compound; case; method; remark; quadrupole coupling C_Q of ¹⁷O [MHz]; field-gradient asymmetry η
amorphous InGaZnO4 (cooled at 270 K/ps); "O atom (bonded to 3 In and 1 Ga; 3.64 Å from the defect) at an O vacancy (charge +2; the missing O was bonded to 1 In, 1 Ga and 1 Zn; nearest metals Zn at 2.1 Å, In at 2.5 Å, Ga at 3.0 Å, Ga at 3.1 Å and Ga at 3.5 Å)"; r2SCAN meta-GGA; "such values missed their lab check; a learned potential made the glass"; 2.90; 0.88